Computed values

Compound, Symmetry, Method, Result
KMo2O6F, "C2/c, #15", DFT-r2SCAN, Mo–O nearest-neighbor distance 1.69 Å; Mo–F nearest-neighbor distance 2.21 Å; K–O nearest-neighbor distance 2.82 Å
AgAu7Zn2, "I4/mmm, #139", DFT-r2SCAN, "optical dielectric constant (real part, 633 nm) -19; imaginary part of the dielectric function at 633 nm 7.8"